Computed values

Compound & Symmetry & System & Theory & Remark & Result \\
\hline
Mn diffusing along the Σ11 (113)[1-10] STGB of fcc Cu & - & - & DFT (PBEsol) & the same calculation in r2SCAN missed its lab check & energy of substitutional Mn relative to the lowest-energy Mn configuration there 0.00 eV; relative energy of the substitutional Mn–vacancy pair on Cu sites, referenced to the most stable Mn state there 0.96 eV \\
germanium & Fd-3m & in tension along [221], other stresses relaxed & r2SCAN meta-GGA & - & minimum Ge–Ge distance at maximum stress among atoms that are neighbors in the unstrained crystal 2.47 Å; longest Ge–Ge bond length at peak stress (bonds as defined in the unstrained crystal) 2.80 Å \\